Relaxed structures from a DFT study of these cases:
- a 2-atom Ag cluster on bare rutile TiO2(110)
- a single Ag adatom on bare rutile TiO2(110)
- a 3-atom Ag cluster on bare rutile TiO2(110)
- a 4-atom Ag cluster on bare rutile TiO2(110)
- a 5-atom Ag cluster on bare rutile TiO2(110)
- a 6-atom Ag cluster on bare rutile TiO2(110)

They can include metastable forms and reference structures, such as a clean host or a free molecule. Learned potentials proposed many of the starting structures, and made any amorphous part.

A slab (AgH12O78Ti36, net moment 0.1 μB), relaxed in r2SCAN+rVV10 with the first 54 atoms held:
127
Lattice="10.9719 0 0 3.3121 10.4601 0 0 0 28.6" pbc="T T F"
H 0.693 0.504 2
H 3.074 2.247 2
H 5.455 3.991 2
H 7.836 5.734 2
H 10.216 7.477 2
H 12.597 9.221 2
H 6.2 1.511 2.433
O 2.484 1.582 2.391
O 4.865 3.325 2.391
H 8.581 3.255 2.433
H 10.962 4.998 2.433
O 7.245 5.068 2.391
H 2.371 6.741 2.433
O 9.626 6.812 2.391
H 4.751 8.485 2.433
O 12.007 8.555 2.391
H 7.132 10.228 2.433
O 3.415 10.298 2.391
O 6.676 0.872 3.001
O 9.057 2.615 3.001
O 11.438 4.358 3.001
O 2.846 6.102 3.001
O 5.227 7.845 3.001
O 7.608 9.588 3.001
Ti 0 0 4.27
Ti 5.486 0 4.27
O 9.032 0.152 4.27
O 4.321 1.591 4.27
Ti 2.381 1.743 4.27
Ti 7.867 1.743 4.27
O 11.413 1.895 4.27
O 6.701 3.335 4.27
Ti 4.761 3.487 4.27
Ti 10.247 3.487 4.27
O 2.821 3.639 4.27
O 9.082 5.078 4.27
Ti 1.656 5.23 4.27
Ti 7.142 5.23 4.27
O 5.202 5.382 4.27
O 11.463 6.822 4.27
Ti 4.037 6.973 4.27
Ti 9.523 6.973 4.27
O 7.583 7.125 4.27
O 2.871 8.565 4.27
Ti 6.417 8.717 4.27
Ti 11.903 8.717 4.27
O 9.964 8.869 4.27
O 5.252 10.308 4.27
O 6.676 0.872 5.538
O 9.057 2.615 5.538
O 11.438 4.358 5.538
O 2.846 6.102 5.538
O 5.227 7.845 5.538
O 7.608 9.588 5.538
O 2.4 1.73 6.308
O 4.783 3.475 6.308
O 7.165 5.215 6.309
O 9.546 6.952 6.307
O 11.931 8.699 6.308
O 3.334 10.444 6.309
O 8.64 0.689 7.55
Ti 1.206 0.867 7.467
Ti 3.589 2.607 7.465
Ti 5.967 4.354 7.467
Ti 8.355 6.085 7.467
Ti 10.731 7.837 7.461
O 9.576 9.408 7.528
Ti 13.118 9.573 7.467
Ti 6.698 0.864 7.607
O 4.739 1.03 7.56
O 11.021 2.431 7.558
O 7.115 2.767 7.573
O 2.434 4.178 7.555
O 9.5 4.514 7.582
O 4.819 5.924 7.558
O 11.882 6.258 7.581
O 7.199 7.668 7.55
O 3.292 8.003 7.583
Ti 7.619 9.572 7.608
O 5.678 9.749 7.573
Ti 9.073 2.601 7.688
Ti 11.455 4.348 7.672
Ti 2.861 6.089 7.673
Ti 5.245 7.832 7.689
O 2.39 1.743 8.853
O 4.772 3.486 8.853
O 7.16 5.222 8.856
O 9.534 6.982 8.854
O 11.904 8.717 8.854
O 3.327 10.45 8.857
O 6.689 0.827 9.53
O 11.461 4.325 9.548
O 2.881 6.077 9.548
O 7.656 9.57 9.531
O 9.068 2.582 9.553
O 5.265 7.832 9.553
Ti 2.377 1.74 10.637
Ti 4.777 3.498 10.637
Ti 7.174 5.2 10.641
Ti 9.544 6.95 10.636
Ti 11.931 8.698 10.636
Ti 3.343 10.429 10.642
Ti 5.459 0.05 10.811
O 4.313 1.613 10.948
O 9.086 0.085 10.999
Ti 7.908 1.727 11.028
O 11.458 1.832 10.986
O 6.688 3.349 10.969
Ti 10.281 3.473 11.011
O 2.877 3.575 11
O 9.082 5.098 10.972
Ti 1.676 5.216 11.008
O 5.261 5.328 10.985
O 11.46 6.837 10.964
Ti 4.052 6.946 11.011
O 7.642 7.062 10.999
O 2.864 8.58 10.972
Ti 6.433 8.682 11.028
O 5.253 10.333 10.969
O 10.023 8.799 11.068
O 6.681 0.838 12.084
O 9.074 2.596 12.096
O 11.458 4.341 12.088
O 2.868 6.086 12.088
O 5.252 7.831 12.096
O 7.649 9.582 12.084
Ag 9.466 9.56 13.442

A slab (AgH12O78Ti36, net moment 0.1 μB), relaxed in r2SCAN+rVV10 with the first 54 atoms held:
127
Lattice="10.9719 0 0 3.3121 10.4601 0 0 0 28.6" pbc="T T F"
H 0.693 0.504 2
H 3.074 2.247 2
H 5.455 3.991 2
H 7.836 5.734 2
H 10.216 7.477 2
H 12.597 9.221 2
H 6.2 1.511 2.433
O 2.484 1.582 2.391
O 4.865 3.325 2.391
H 8.581 3.255 2.433
H 10.962 4.998 2.433
O 7.245 5.068 2.391
H 2.371 6.741 2.433
O 9.626 6.812 2.391
H 4.751 8.485 2.433
O 12.007 8.555 2.391
H 7.132 10.228 2.433
O 3.415 10.298 2.391
O 6.676 0.872 3.001
O 9.057 2.615 3.001
O 11.438 4.358 3.001
O 2.846 6.102 3.001
O 5.227 7.845 3.001
O 7.608 9.588 3.001
Ti 0 0 4.27
Ti 5.486 0 4.27
O 9.032 0.152 4.27
O 4.321 1.591 4.27
Ti 2.381 1.743 4.27
Ti 7.867 1.743 4.27
O 11.413 1.895 4.27
O 6.701 3.335 4.27
Ti 4.761 3.487 4.27
Ti 10.247 3.487 4.27
O 2.821 3.639 4.27
O 9.082 5.078 4.27
Ti 1.656 5.23 4.27
Ti 7.142 5.23 4.27
O 5.202 5.382 4.27
O 11.463 6.822 4.27
Ti 4.037 6.973 4.27
Ti 9.523 6.973 4.27
O 7.583 7.125 4.27
O 2.871 8.565 4.27
Ti 6.417 8.717 4.27
Ti 11.903 8.717 4.27
O 9.964 8.869 4.27
O 5.252 10.308 4.27
O 6.676 0.872 5.538
O 9.057 2.615 5.538
O 11.438 4.358 5.538
O 2.846 6.102 5.538
O 5.227 7.845 5.538
O 7.608 9.588 5.538
O 2.39 1.74 6.306
O 4.776 3.487 6.306
O 7.156 5.225 6.308
O 9.538 6.965 6.307
O 11.921 8.711 6.307
O 3.327 10.456 6.308
Ti 1.202 0.869 7.466
O 4.734 1.037 7.54
Ti 3.591 2.603 7.458
Ti 5.966 4.357 7.466
Ti 8.36 6.081 7.466
Ti 10.733 7.834 7.464
O 9.572 9.413 7.547
Ti 13.121 9.568 7.466
O 8.633 0.696 7.559
Ti 6.694 0.866 7.608
O 11.02 2.44 7.569
O 7.112 2.777 7.56
O 2.429 4.185 7.566
O 9.492 4.521 7.568
O 4.812 5.928 7.569
O 11.877 6.266 7.565
O 7.195 7.677 7.56
O 3.289 8.013 7.568
Ti 7.616 9.575 7.609
O 5.67 9.755 7.56
Ti 9.065 2.6 7.684
Ti 11.453 4.349 7.671
Ti 2.859 6.091 7.671
Ti 5.247 7.839 7.684
O 0.01 0.001 8.855
O 2.405 1.736 8.852
O 4.774 3.47 8.852
O 7.151 5.23 8.854
O 9.536 6.967 8.851
O 11.919 8.711 8.851
O 6.662 0.865 9.527
O 11.437 4.359 9.544
O 2.856 6.109 9.544
O 7.629 9.607 9.527
O 9.051 2.604 9.55
O 5.249 7.855 9.55
Ti 10.973 0.011 10.64
Ti 2.38 1.748 10.634
Ti 4.769 3.497 10.634
Ti 7.143 5.241 10.64
Ti 9.536 6.946 10.636
Ti 11.937 8.705 10.636
Ti 8.859 10.39 10.817
O 9.061 0.108 10.975
Ti 7.884 1.761 11.024
O 11.45 1.862 10.977
O 6.673 3.379 10.99
Ti 10.264 3.495 11.01
O 2.855 3.605 10.972
O 9.056 5.113 10.977
Ti 1.666 5.229 11.006
O 5.234 5.345 10.976
O 11.44 6.865 10.99
Ti 4.037 6.969 11.01
O 7.628 7.093 10.975
O 2.858 8.609 10.977
Ti 6.408 8.715 11.024
O 10.003 8.828 10.956
O 5.231 10.357 10.99
O 4.291 1.644 11.059
O 6.661 0.863 12.081
O 9.06 2.612 12.093
O 11.444 4.359 12.085
O 2.855 6.104 12.085
O 5.24 7.849 12.093
O 7.631 9.609 12.081
Ag 4.814 0.929 13.413

A slab (AgH12O78Ti36), relaxed in PBEsol with the first 54 atoms held:
127
Lattice="10.9719 0 0 3.3121 10.4601 0 0 0 28.6" pbc="T T F"
H 0.693 0.504 2
H 3.074 2.247 2
H 5.455 3.991 2
H 7.836 5.734 2
H 10.216 7.477 2
H 12.597 9.221 2
H 6.2 1.511 2.433
O 2.484 1.582 2.391
O 4.865 3.325 2.391
H 8.581 3.255 2.433
H 10.962 4.998 2.433
O 7.245 5.068 2.391
H 2.371 6.741 2.433
O 9.626 6.812 2.391
H 4.751 8.485 2.433
O 12.007 8.555 2.391
H 7.132 10.228 2.433
O 3.415 10.298 2.391
O 6.676 0.872 3.001
O 9.057 2.615 3.001
O 11.438 4.358 3.001
O 2.846 6.102 3.001
O 5.227 7.845 3.001
O 7.608 9.588 3.001
Ti 0 0 4.27
Ti 5.486 0 4.27
O 9.032 0.152 4.27
O 4.321 1.591 4.27
Ti 2.381 1.743 4.27
Ti 7.867 1.743 4.27
O 11.413 1.895 4.27
O 6.701 3.335 4.27
Ti 4.761 3.487 4.27
Ti 10.247 3.487 4.27
O 2.821 3.639 4.27
O 9.082 5.078 4.27
Ti 1.656 5.23 4.27
Ti 7.142 5.23 4.27
O 5.202 5.382 4.27
O 11.463 6.822 4.27
Ti 4.037 6.973 4.27
Ti 9.523 6.973 4.27
O 7.583 7.125 4.27
O 2.871 8.565 4.27
Ti 6.417 8.717 4.27
Ti 11.903 8.717 4.27
O 9.964 8.869 4.27
O 5.252 10.308 4.27
O 6.676 0.872 5.538
O 9.057 2.615 5.538
O 11.438 4.358 5.538
O 2.846 6.102 5.538
O 5.227 7.845 5.538
O 7.608 9.588 5.538
O 2.399 1.731 6.311
O 4.783 3.477 6.311
O 7.166 5.217 6.313
O 9.546 6.953 6.311
O 11.931 8.7 6.311
O 3.333 10.445 6.313
Ti 1.217 0.853 7.467
Ti 3.603 2.59 7.466
Ti 5.979 4.34 7.467
Ti 8.369 6.069 7.469
Ti 10.744 7.821 7.462
O 9.577 9.408 7.531
Ti 13.131 9.557 7.469
O 8.64 0.689 7.555
Ti 6.707 0.852 7.605
O 4.739 1.03 7.552
O 11.022 2.431 7.562
O 7.116 2.766 7.568
O 2.434 4.179 7.557
O 9.501 4.514 7.576
O 4.82 5.924 7.562
O 11.883 6.258 7.573
O 7.2 7.669 7.555
O 3.294 8.003 7.576
Ti 7.628 9.561 7.607
O 5.68 9.749 7.568
Ti 9.08 2.59 7.684
Ti 11.464 4.336 7.669
Ti 2.87 6.077 7.67
Ti 5.254 7.823 7.684
O 2.393 1.74 8.854
O 4.774 3.483 8.854
O 7.163 5.219 8.857
O 9.538 6.98 8.855
O 11.906 8.714 8.856
O 3.33 10.447 8.857
O 6.679 0.829 9.528
O 9.065 2.586 9.549
O 11.458 4.33 9.544
O 2.877 6.081 9.544
O 5.263 7.836 9.549
O 7.658 9.58 9.529
Ti 2.375 1.743 10.638
Ti 4.776 3.502 10.638
Ti 7.173 5.202 10.641
Ti 9.541 6.953 10.638
Ti 11.93 8.703 10.638
Ti 3.342 10.432 10.641
Ti 5.454 0.06 10.814
O 9.086 0.09 10.993
O 4.311 1.617 10.967
Ti 7.912 1.735 11.02
O 11.457 1.834 10.986
O 6.686 3.353 10.978
Ti 10.281 3.48 11.006
O 2.876 3.578 10.998
O 9.08 5.103 10.986
Ti 1.673 5.223 11.002
O 5.26 5.331 10.985
O 11.458 6.841 10.975
Ti 4.049 6.95 11.006
O 7.639 7.064 10.993
O 2.861 8.583 10.986
Ti 6.427 8.683 11.02
O 5.252 10.337 10.978
O 10.023 8.8 11.074
O 6.69 0.846 12.079
O 9.076 2.599 12.088
O 11.46 4.341 12.081
O 2.869 6.085 12.081
O 5.25 7.831 12.088
O 7.641 9.576 12.081
Ag 9.453 9.581 13.394

A slab (AgH12O78Ti36), relaxed in rev-vdW-DF2 with the first 54 atoms held:
127
Lattice="10.9719 0 0 3.3121 10.4601 0 0 0 28.6" pbc="T T F"
H 0.693 0.504 2
H 3.074 2.247 2
H 5.455 3.991 2
H 7.836 5.734 2
H 10.216 7.477 2
H 12.597 9.221 2
H 6.2 1.511 2.433
O 2.484 1.582 2.391
O 4.865 3.325 2.391
H 8.581 3.255 2.433
H 10.962 4.998 2.433
O 7.245 5.068 2.391
H 2.371 6.741 2.433
O 9.626 6.812 2.391
H 4.751 8.485 2.433
O 12.007 8.555 2.391
H 7.132 10.228 2.433
O 3.415 10.298 2.391
O 6.676 0.872 3.001
O 9.057 2.615 3.001
O 11.438 4.358 3.001
O 2.846 6.102 3.001
O 5.227 7.845 3.001
O 7.608 9.588 3.001
Ti 0 0 4.27
Ti 5.486 0 4.27
O 9.032 0.152 4.27
O 4.321 1.591 4.27
Ti 2.381 1.743 4.27
Ti 7.867 1.743 4.27
O 11.413 1.895 4.27
O 6.701 3.335 4.27
Ti 4.761 3.487 4.27
Ti 10.247 3.487 4.27
O 2.821 3.639 4.27
O 9.082 5.078 4.27
Ti 1.656 5.23 4.27
Ti 7.142 5.23 4.27
O 5.202 5.382 4.27
O 11.463 6.822 4.27
Ti 4.037 6.973 4.27
Ti 9.523 6.973 4.27
O 7.583 7.125 4.27
O 2.871 8.565 4.27
Ti 6.417 8.717 4.27
Ti 11.903 8.717 4.27
O 9.964 8.869 4.27
O 5.252 10.308 4.27
O 6.676 0.872 5.538
O 9.057 2.615 5.538
O 11.438 4.358 5.538
O 2.846 6.102 5.538
O 5.227 7.845 5.538
O 7.608 9.588 5.538
O 2.4 1.73 6.322
O 4.784 3.475 6.322
O 7.165 5.213 6.323
O 9.547 6.95 6.321
O 11.934 8.698 6.321
O 3.336 10.444 6.323
Ti 1.202 0.874 7.489
Ti 3.586 2.612 7.488
Ti 5.963 4.36 7.489
Ti 8.353 6.088 7.488
Ti 10.729 7.84 7.481
O 9.578 9.407 7.549
Ti 13.117 9.577 7.488
O 8.642 0.688 7.572
Ti 6.695 0.868 7.625
O 4.739 1.031 7.576
O 11.022 2.432 7.584
O 7.116 2.768 7.593
O 2.434 4.179 7.58
O 9.499 4.514 7.606
O 4.818 5.924 7.584
O 11.882 6.26 7.601
O 7.2 7.666 7.572
O 3.293 8.005 7.606
Ti 7.616 9.576 7.627
O 5.677 9.749 7.593
Ti 9.069 2.603 7.728
Ti 11.452 4.351 7.711
Ti 2.858 6.093 7.71
Ti 5.245 7.837 7.728
O 2.393 1.741 8.888
O 4.773 3.484 8.888
O 7.159 5.222 8.891
O 9.536 6.98 8.887
O 11.907 8.716 8.887
O 3.328 10.451 8.891
O 6.686 0.832 9.563
O 9.066 2.581 9.597
O 11.46 4.332 9.592
O 2.875 6.08 9.592
O 5.267 7.834 9.597
O 7.653 9.574 9.563
Ti 2.382 1.74 10.681
Ti 4.776 3.494 10.681
Ti 7.17 5.203 10.684
Ti 9.541 6.954 10.677
Ti 11.929 8.703 10.677
Ti 3.342 10.435 10.684
Ti 5.467 0.04 10.843
O 9.083 0.09 11.047
O 4.315 1.612 11.002
O 11.456 1.836 11.038
O 6.688 3.347 11.025
O 9.081 5.097 11.026
O 5.257 5.332 11.037
O 11.456 6.844 11.035
O 7.639 7.067 11.047
O 2.866 8.581 11.026
O 5.256 10.333 11.024
Ti 7.907 1.731 11.088
Ti 10.279 3.477 11.075
O 2.874 3.581 11.052
Ti 1.674 5.221 11.069
Ti 4.05 6.95 11.074
Ti 6.43 8.685 11.088
O 10.016 8.81 11.088
O 6.682 0.833 12.145
O 7.654 9.58 12.145
O 9.074 2.597 12.168
O 11.457 4.344 12.159
O 2.867 6.088 12.159
O 5.251 7.833 12.168
Ag 9.442 9.591 13.541

A slab (Ag2H12O78Ti36), relaxed in r2SCAN+rVV10 with the first 54 atoms held:
128
Lattice="10.9719 0 0 3.3121 10.4601 0 0 0 28.6" pbc="T T F"
H 0.693 0.504 2
H 3.074 2.247 2
H 5.455 3.991 2
H 7.836 5.734 2
H 10.216 7.477 2
H 12.597 9.221 2
H 6.2 1.511 2.433
O 2.484 1.582 2.391
O 4.865 3.325 2.391
H 8.581 3.255 2.433
H 10.962 4.998 2.433
O 7.245 5.068 2.391
H 2.371 6.741 2.433
O 9.626 6.812 2.391
H 4.751 8.485 2.433
O 12.007 8.555 2.391
H 7.132 10.228 2.433
O 3.415 10.298 2.391
O 6.676 0.872 3.001
O 9.057 2.615 3.001
O 11.438 4.358 3.001
O 2.846 6.102 3.001
O 5.227 7.845 3.001
O 7.608 9.588 3.001
Ti 0 0 4.27
Ti 5.486 0 4.27
O 9.032 0.152 4.27
O 4.321 1.591 4.27
Ti 2.381 1.743 4.27
Ti 7.867 1.743 4.27
O 11.413 1.895 4.27
O 6.701 3.335 4.27
Ti 4.761 3.487 4.27
Ti 10.247 3.487 4.27
O 2.821 3.639 4.27
O 9.082 5.078 4.27
Ti 1.656 5.23 4.27
Ti 7.142 5.23 4.27
O 5.202 5.382 4.27
O 11.463 6.822 4.27
Ti 4.037 6.973 4.27
Ti 9.523 6.973 4.27
O 7.583 7.125 4.27
O 2.871 8.565 4.27
Ti 6.417 8.717 4.27
Ti 11.903 8.717 4.27
O 9.964 8.869 4.27
O 5.252 10.308 4.27
O 6.676 0.872 5.538
O 9.057 2.615 5.538
O 11.438 4.358 5.538
O 2.846 6.102 5.538
O 5.227 7.845 5.538
O 7.608 9.588 5.538
O 2.402 1.729 6.309
O 4.768 3.464 6.305
O 7.163 5.219 6.299
O 9.542 6.962 6.307
O 11.923 8.704 6.299
O 3.347 10.457 6.304
Ti 5.976 4.292 7.434
Ti 13.152 9.575 7.428
O 8.645 0.696 7.543
Ti 1.265 0.874 7.533
Ti 3.567 2.563 7.529
O 4.809 5.926 7.544
Ti 8.358 6.071 7.461
O 7.194 7.663 7.545
Ti 10.764 7.803 7.466
O 9.577 9.411 7.543
O 4.75 1.023 7.572
O 11.016 2.444 7.557
O 7.121 2.771 7.554
O 2.43 4.188 7.558
O 9.497 4.517 7.555
O 11.88 6.264 7.553
O 3.294 8 7.556
O 5.676 9.735 7.57
Ti 6.702 0.825 7.668
Ti 9.085 2.585 7.668
Ti 11.459 4.335 7.679
Ti 2.893 6.07 7.668
Ti 5.255 7.819 7.667
Ti 7.634 9.562 7.678
O 4.789 3.492 8.832
O 7.154 5.222 8.84
O 9.536 6.967 8.845
O 11.916 8.71 8.84
O 3.311 10.443 8.834
O 2.393 1.733 8.851
O 6.713 0.844 9.532
O 9.068 2.61 9.53
O 11.442 4.37 9.526
O 2.862 6.097 9.531
O 5.257 7.814 9.532
O 7.65 9.546 9.529
Ti 4.773 3.472 10.621
Ti 7.148 5.21 10.627
Ti 9.535 6.959 10.634
Ti 11.925 8.708 10.627
Ti 3.328 10.447 10.62
Ti 2.397 1.729 10.84
O 4.341 1.62 10.888
O 11.422 1.834 10.898
O 2.88 3.614 10.896
O 5.221 10.3 10.893
O 9.063 0.09 10.967
Ti 7.865 1.715 11.007
O 6.699 3.363 10.956
Ti 10.219 3.466 10.979
O 9.072 5.106 10.972
Ti 1.658 5.236 10.978
O 5.253 5.335 10.966
O 11.441 6.841 10.974
Ti 4.036 6.949 11.007
O 7.631 7.073 10.982
O 2.847 8.577 10.957
Ti 6.413 8.662 10.978
O 10.001 8.808 10.983
Ti 8.826 10.425 10.98
O 6.67 0.859 12.074
O 9.08 2.593 12.073
O 11.482 4.294 12.089
O 2.854 6.069 12.073
O 5.235 7.843 12.074
O 7.583 9.619 12.09
Ag 3.151 0.698 13.408
Ag 1.639 2.762 13.408

A slab (Ag2H12O78Ti36), relaxed in r2SCAN+rVV10 with the first 54 atoms held:
128
Lattice="10.9719 0 0 3.3121 10.4601 0 0 0 28.6" pbc="T T F"
H 0.693 0.504 2
H 3.074 2.247 2
H 5.455 3.991 2
H 7.836 5.734 2
H 10.216 7.477 2
H 12.597 9.221 2
H 6.2 1.511 2.433
O 2.484 1.582 2.391
O 4.865 3.325 2.391
H 8.581 3.255 2.433
H 10.962 4.998 2.433
O 7.245 5.068 2.391
H 2.371 6.741 2.433
O 9.626 6.812 2.391
H 4.751 8.485 2.433
O 12.007 8.555 2.391
H 7.132 10.228 2.433
O 3.415 10.298 2.391
O 6.676 0.872 3.001
O 9.057 2.615 3.001
O 11.438 4.358 3.001
O 2.846 6.102 3.001
O 5.227 7.845 3.001
O 7.608 9.588 3.001
Ti 0 0 4.27
Ti 5.486 0 4.27
O 9.032 0.152 4.27
O 4.321 1.591 4.27
Ti 2.381 1.743 4.27
Ti 7.867 1.743 4.27
O 11.413 1.895 4.27
O 6.701 3.335 4.27
Ti 4.761 3.487 4.27
Ti 10.247 3.487 4.27
O 2.821 3.639 4.27
O 9.082 5.078 4.27
Ti 1.656 5.23 4.27
Ti 7.142 5.23 4.27
O 5.202 5.382 4.27
O 11.463 6.822 4.27
Ti 4.037 6.973 4.27
Ti 9.523 6.973 4.27
O 7.583 7.125 4.27
O 2.871 8.565 4.27
Ti 6.417 8.717 4.27
Ti 11.903 8.717 4.27
O 9.964 8.869 4.27
O 5.252 10.308 4.27
O 6.676 0.872 5.538
O 9.057 2.615 5.538
O 11.438 4.358 5.538
O 2.846 6.102 5.538
O 5.227 7.845 5.538
O 7.608 9.588 5.538
O 2.401 1.732 6.298
O 4.781 3.476 6.306
O 7.162 5.218 6.298
O 9.557 6.971 6.303
O 11.925 8.704 6.31
O 3.32 10.438 6.303
Ti 1.203 0.815 7.427
Ti 8.4 6.085 7.427
O 11.02 2.438 7.544
Ti 3.604 2.574 7.462
O 2.432 4.177 7.543
Ti 5.998 4.327 7.462
O 4.817 5.924 7.543
O 7.194 7.67 7.544
Ti 10.792 7.838 7.533
Ti 13.094 9.524 7.532
O 8.641 0.703 7.558
O 4.736 1.03 7.553
O 7.122 2.777 7.553
O 9.505 4.515 7.554
O 11.885 6.25 7.571
O 3.299 7.997 7.571
O 9.567 9.415 7.558
O 5.671 9.742 7.554
Ti 6.705 0.843 7.678
Ti 9.089 2.585 7.664
Ti 11.47 4.326 7.668
Ti 2.879 6.068 7.677
Ti 5.259 7.813 7.668
Ti 7.638 9.556 7.664
O 0.03 0.006 8.831
O 2.396 1.738 8.839
O 4.776 3.48 8.844
O 7.155 5.223 8.839
O 9.522 6.957 8.83
O 11.92 8.708 8.852
O 6.676 0.882 9.523
O 9.069 2.613 9.53
O 11.466 4.325 9.53
O 2.887 6.057 9.527
O 5.261 7.816 9.53
O 7.617 9.584 9.53
Ti 2.39 1.727 10.624
Ti 4.779 3.476 10.633
Ti 7.167 5.225 10.625
Ti 9.542 6.963 10.619
Ti 3.328 10.447 10.619
Ti 11.921 8.706 10.839
O 9.095 0.131 10.892
O 11.436 6.817 10.886
O 2.895 8.598 10.886
O 9.977 8.811 10.892
O 4.315 1.623 10.97
Ti 7.888 1.763 10.975
O 11.468 1.853 10.962
O 6.685 3.358 10.97
Ti 10.265 3.475 11.004
O 2.874 3.591 10.979
O 9.063 5.096 10.954
Ti 1.672 5.189 10.979
O 5.244 5.326 10.979
Ti 4.084 6.954 10.978
O 7.619 7.069 10.962
Ti 6.436 8.705 11.005
O 5.253 10.34 10.954
Ti 8.786 10.455 10.975
O 6.728 0.813 12.085
O 9.074 2.589 12.071
O 11.454 4.362 12.071
O 2.828 6.139 12.088
O 5.23 7.839 12.071
O 7.639 9.573 12.071
Ag 12.674 7.675 13.408
Ag 11.162 9.742 13.407

A slab (Ag2H12O78Ti36), relaxed in r2SCAN+rVV10 with the first 54 atoms held:
128
Lattice="10.9719 0 0 3.3121 10.4601 0 0 0 28.6" pbc="T T F"
H 0.693 0.504 2
H 3.074 2.247 2
H 5.455 3.991 2
H 7.836 5.734 2
H 10.216 7.477 2
H 12.597 9.221 2
H 6.2 1.511 2.433
O 2.484 1.582 2.391
O 4.865 3.325 2.391
H 8.581 3.255 2.433
H 10.962 4.998 2.433
O 7.245 5.068 2.391
H 2.371 6.741 2.433
O 9.626 6.812 2.391
H 4.751 8.485 2.433
O 12.007 8.555 2.391
H 7.132 10.228 2.433
O 3.415 10.298 2.391
O 6.676 0.872 3.001
O 9.057 2.615 3.001
O 11.438 4.358 3.001
O 2.846 6.102 3.001
O 5.227 7.845 3.001
O 7.608 9.588 3.001
Ti 0 0 4.27
Ti 5.486 0 4.27
O 9.032 0.152 4.27
O 4.321 1.591 4.27
Ti 2.381 1.743 4.27
Ti 7.867 1.743 4.27
O 11.413 1.895 4.27
O 6.701 3.335 4.27
Ti 4.761 3.487 4.27
Ti 10.247 3.487 4.27
O 2.821 3.639 4.27
O 9.082 5.078 4.27
Ti 1.656 5.23 4.27
Ti 7.142 5.23 4.27
O 5.202 5.382 4.27
O 11.463 6.822 4.27
Ti 4.037 6.973 4.27
Ti 9.523 6.973 4.27
O 7.583 7.125 4.27
O 2.871 8.565 4.27
Ti 6.417 8.717 4.27
Ti 11.903 8.717 4.27
O 9.964 8.869 4.27
O 5.252 10.308 4.27
O 6.676 0.872 5.538
O 9.057 2.615 5.538
O 11.438 4.358 5.538
O 2.846 6.102 5.538
O 5.227 7.845 5.538
O 7.608 9.588 5.538
O 2.389 1.723 6.304
O 4.782 3.476 6.299
O 7.161 5.22 6.307
O 9.542 6.962 6.299
O 11.935 8.715 6.303
O 3.333 10.447 6.309
Ti 3.582 2.562 7.429
Ti 10.777 7.831 7.429
Ti 1.186 0.811 7.533
O 2.429 4.182 7.541
Ti 5.982 4.321 7.464
O 4.811 5.92 7.539
Ti 8.376 6.074 7.464
O 7.198 7.668 7.539
O 9.575 9.415 7.542
Ti 13.169 9.586 7.533
O 8.636 0.7 7.555
O 4.739 1.026 7.556
O 11.02 2.446 7.557
O 7.116 2.774 7.553
O 9.502 4.521 7.553
O 11.886 6.259 7.554
O 3.294 7.994 7.572
O 5.68 9.74 7.571
Ti 6.703 0.841 7.665
Ti 9.083 2.591 7.677
Ti 11.469 4.331 7.666
Ti 2.877 6.074 7.665
Ti 5.258 7.814 7.677
Ti 7.635 9.558 7.665
O 2.411 1.748 8.832
O 4.777 3.479 8.841
O 7.157 5.223 8.845
O 9.537 6.967 8.841
O 11.903 8.7 8.831
O 3.33 10.45 8.85
O 6.684 0.868 9.529
O 9.054 2.629 9.524
O 11.449 4.358 9.53
O 2.874 6.074 9.531
O 5.267 7.802 9.525
O 7.637 9.562 9.53
Ti 2.394 1.733 10.62
Ti 4.77 3.47 10.626
Ti 7.16 5.219 10.635
Ti 9.548 6.968 10.626
Ti 11.921 8.709 10.62
Ti 3.332 10.446 10.842
O 9.046 0.095 10.891
O 11.475 1.874 10.892
O 2.845 8.563 10.886
O 5.274 10.342 10.886
O 4.321 1.624 10.955
Ti 7.856 1.738 10.974
O 6.696 3.366 10.969
Ti 10.268 3.505 10.975
O 2.877 3.596 10.966
O 9.066 5.102 10.971
Ti 1.673 5.22 11.006
O 5.255 5.334 10.98
O 11.444 6.839 10.953
Ti 4.053 6.931 10.976
O 7.624 7.069 10.98
Ti 6.466 8.698 10.976
O 9.999 8.812 10.961
Ti 8.815 10.45 11.005
O 6.707 0.857 12.07
O 9.109 2.556 12.086
O 11.455 4.332 12.071
O 2.863 6.106 12.072
O 5.208 7.883 12.086
O 7.609 9.585 12.071
Ag 10.228 1.022 13.405
Ag 4.087 9.415 13.405
